Simulation summary

| Formula | Symmetry | Theory | Result |
|---|---|---|---|
| SnPd2Mg3 | P4/mmm | DFT (r2SCAN) | DOS at EF 0.34 per eV per atom |
| Fe2MgI8 | C2/m | r²SCAN+U+rVV10 | abs(m_spin) on Fe (SOC) 3.78 μ_B |
| ZnCaBaP2 | Cmc2_1 | hybrid DFT (HSE06) | calculated min. direct gap 1.33 eV; calculated energy gap including spin-orbit interaction 1.18 eV |
| C9H11FN2O5 | P21 | r²SCAN+rVV10 | volume 8.6 Å³/atom |